Calculated properties

- body-centered cubic V: DFT-r2SCAN lattice constant a 2.985 Å; vs measured: a = 3.028 Å (contains 0.038 wt% O and 0.021 wt% N, X-ray diffraction)